Calculated properties

Compound	Space group	System	Functional	Remark	E_form (E_F at midgap) [eV]
Zr3SiO8	I-42m	Nb on Zr's site, site 4d at 0 0.5 0.25, in the growth that favours it most	r²SCAN with HSE06 band edges	-	-0.76
trigonal GaBiTeO6	P312	antisite Ga on the Te sublattice, in the growth that favours it most	r²SCAN with HSE06 band edges	-	0.76
triclinic Hg2P2O7·2H2O	P-1	H vacancy, site 2i at 0.42 0.96 0.25, in equilibrium with the phases into which the crystal would decompose	r²SCAN with HSE06 band edges	-	1.20
monoclinic Mo2ZnO7	P21	substitutional Al impurity at the Zn site, in the growth that favours it most	r²SCAN with HSE06 band edges	further charges may be stable	0.02
trigonal Hf2CN4	P-3m1	substitutional Nb impurity at the Hf site, in equilibrium with the phases into which the crystal would decompose	r²SCAN with HSE06 band edges	-	0.31
majindeite (Mo3Mg2O8)	-	antisite Mo on the Mg sublattice, site 2b at 1/3 2/3 0.44, in the growth that favours it most	r²SCAN with HSE06 band edges	further charges may be stable	-0.12
rhombohedral ordered Ba0.5Sr0.5O	R-3m	substitutional K impurity at the Ba site, in the growth that favours it most	r²SCAN with HSE06 band edges	-	-0.69
trigonal ordered AgIn0.5Al0.5O2	P-3m1	substitutional Mg impurity at the In site, in equilibrium with the phases into which the crystal would decompose	r²SCAN with HSE06 band edges	-	-0.03
Ruddlesden-Popper Sr2TiO4	I4/mmm	Cl on O's site, site 4e at 0 0 0.16, in the growth that favours it most	r²SCAN with HSE06 band edges	further charges may be stable	-0.80
Mg2NF	I41/amd	interstitial F, in the growth that favours it most	r²SCAN with HSE06 band edges	-	2.30
monoclinic BaSnP2O8	C2/m	substitutional Al impurity at the Sn site, in the growth that favours it most	r²SCAN with HSE06 band edges	further charges may be stable	-0.10
monoclinic C6H4N4O3Zn	P21/c	substitutional Cl impurity at the O site, site 4e at 0.29 0.55 0.7, in equilibrium with the phases into which the crystal would decompose	r²SCAN+rVV10 with HSE06 band edges	-	0.59
orthorhombic VBiCa2O6	Cmc21	substitutional Pb impurity at the Bi site, in the growth that favours it most	r²SCAN with HSE06 band edges	-	-0.13
cubic Cu3N	Pm-3m	substitutional Cd impurity at the Cu site, in equilibrium with the phases into which the crystal would decompose	r²SCAN with HSE06 band edges	further charges may be stable	0.75
hexagonal Bi3TeO9B	P63	substitutional Pb impurity at the Bi site, in the growth that favours it most	r²SCAN with HSE06 band edges	further charges may be stable	0.10
orthorhombic ZnSe2O5	Pbcn	substitutional Al impurity at the Zn site, in equilibrium with the phases into which the crystal would decompose	r²SCAN with HSE06 band edges	-	0.95